DFT results

Calculations on an O atom (bonded to 1 In, 1 Ga and 2 Zn; 3.99 Å from the defect) at interstitial H (charge +1; as a hydroxyl; nearest metals Ga at 2.4 Å, In at 2.6 Å, Zn at 2.8 Å, Ga at 3.2 Å and Zn at 3.3 Å) in amorphous InGaZnO4 with a low mass density of 4.75 g cm⁻³ with DFT-r2SCAN (remark: such values missed their lab check; a learned potential made the glass) yield a ¹⁷O quadrupole coupling C_Q (eQV_zz/h) of 1.91 MHz and an electric-field-gradient (EFG) asymmetry η of 0.62.